H3PO2 (P21212): calculated and measured properties

Formation energy
- calculated, GGA-PBE: -0.972 eV/atom
- measured: -144.5 kcal/mol, or -1.044 eV/atom (formation enthalpy, relative to white phosphorus)
- measured: -145.5 kcal/mol, or -1.052 eV/atom (formation enthalpy, relative to white phosphorus)